{"formula": "amorphous SiO₂ with 4.1 OH/nm²", "case": "reaction O-H* + Hf(NMe2)4 → O-Hf(NMe2)3* + HNMe2 (Hf(NMe2)4 = tetrakis(dimethylamido)hafnium) at a full inhibitor layer of butanoic acid (bound by nPrCOOH + OH* → C4H7O2* + H2O; 3.4 per nm²), less one molecule per cell,, 1.45 nm² cell, gas at 10 Pa", "xc": "transition-state theory on optB88-vdW//r2SCAN+rVV10", "remark": "not checked against measurements; from a constrained structure, not a true saddle; one patch of a glass that a learned potential made; the slab has a lower form; the true top may be higher; with estimated vibrations", "log10(r_net / s⁻¹) per site at 150 °C, competing reactions neglected": 4.1, "log10(r_net / s⁻¹) per site at 250 °C, competing reactions neglected": 3.9, "log10(r_net / s⁻¹) per site at 350 °C, competing reactions neglected": 2.9}
{"formula": "amorphous Si3N4 with 4.3 NH2 and 4.3 NH per nm²", "case": "reaction N-H* + HfCl4 → N-HfCl3* + HCl at a full inhibitor layer of butyltrihydroxysilane (bound by Si(nBu)(OH)3 + NH2* → SiC4H11O3* + NH3; 3.4 per nm²), less one molecule per cell,, 1.16 nm² cell, gas at 10 Pa", "xc": "transition-state theory on HSE06-D3(BJ)//r2SCAN+rVV10", "remark": "not checked against measurements; an unconfirmed saddle; its edge-sharing tetrahedra may be unusually reactive; one patch of a glass that a learned potential made; the reference layer relaxed to a lower form; the separated products may be too high; the slab has a lower form; with estimated vibrations", "log10(r_net / s⁻¹) per site at 150 °C, competing reactions neglected": -11.5, "log10(r_net / s⁻¹) per site at 250 °C, competing reactions neglected": -6.1, "log10(r_net / s⁻¹) per site at 350 °C, competing reactions neglected": -2.7}